Computed values

| compound | system | functional | remark | result |
|---|---|---|---|---|
| V_O with 2 N substituted for 2 adjacent O near the amorphous SiO2/amorphous InGaZnO4 interface (model 2) | in the amorphous InGaZnO4, 6.6 Å away from interface 1 | TASK | one site in one model; the glass itself may hold the carrier; the defect moves or rebonds away from this site; an unsure charge correction; the same calculation in HSE06 missed its lab check | (+2/0) charge transition level above the VBM of amorphous InGaZnO4 1.73 eV |
| nitrogen on the oxygen site near the interface of a-Al2O3 on a-InGaZnO4 | in the amorphous InGaZnO4, 2.5 Å away from interface 1 | HISS | one site in one model; a nearby site is lower; a lower state of another sort isn't counted; includes a wider rearrangement of the stack; the same calculation in HSE06 missed its lab check | (+2/+1) charge transition level above the VBM of amorphous InGaZnO4 2.55 eV |
| V_O with added S near the a-HfO2/a-InGaZnO4 interface | in the amorphous InGaZnO4, 0.8 Å away from interface 1 | HISS | one site in one model; one charge is only metastable; the glass itself may hold the carrier; the passivant doesn't stay bonded at the defect; includes a wider rearrangement of the stack; the same calculation in HSE06 missed its lab check | (+4/+3) charge transition level above the VBM of amorphous InGaZnO4 3.67 eV |